Computed values

At the transition-state theory on optB88-vdW//r2SCAN+rVV10 level, the reaction Ru(tmm)(CO)3 → Ru(tmm)(CO)2* + CO* (Ru(tmm)(CO)3 = tricarbonyl(trimethylenemethane)ruthenium) at a full inhibitor layer of dichlorodimethylsilane (bound by SiMe2Cl2 → SiC2H6Cl* + Cl*; 1.7 per nm²) on bare TiN(100) (1.78 nm² cell, gas at 10 Pa) (remark: not checked against measurements; a higher saddle may lie on the way; its electronic state is in doubt; no saddle was found; the products lie above the transition state; with estimated vibrations) shows a log10 of the forward rate per site in s⁻¹ at 250 °C, ignoring the reverse reaction of 2.1.

According to transition-state theory on r2SCAN+rVV10, the reaction Hf(NO3)4 → Hf(NO3)3* + NO3* at a full inhibitor layer of acetic acid (bound by AcOH + OH* → C2H3O2* + H2O; 6.7 per nm²) on amorphous HfO2 surface with an OH density of 6.7 nm⁻² (surface cell area 1.19 nm², p = 10 Pa) (remark: not checked against measurements; a higher saddle may lie on the way; a surface atom is drawn up, over an unknown barrier; no saddle was found; one patch of a glass that a learned potential made; the products lie above the transition state; with estimated vibrations) has a log10 of the forward rate per site in s⁻¹ at 250 °C, ignoring the reverse reaction of -8.7.